Simulation summary

compound	symmetry	functional	remark	E_f [eV atom⁻¹]
TaFeTe2	P3m1	r²SCAN+D3(BJ)	-	-0.21
TaW3N4	P-6m2	DFT-PBEsol	-	-0.53
BaGaSnSb3	P2_1/m	DFT-r2SCAN	-	-0.41
LaSc3N2O3	Cm	MACE-MPA-0+D3(BJ) (machine-learned potential)	-	-2.71
Pt4Bi3SbAs4	R3	DFT-HSE06	doubtful: it includes the strain energy of another functional's geometry	-0.50
Nb3Te2Se4	P1	DFT (LDA)	-	-0.75
ordered PbSnSe0.5Te0.25S1.25	Immm	PET-OMAD-S (machine-learned potential)	-	-0.45
LaYO2	R-3m	r²SCAN+D3(BJ)-ATM	-	-3.10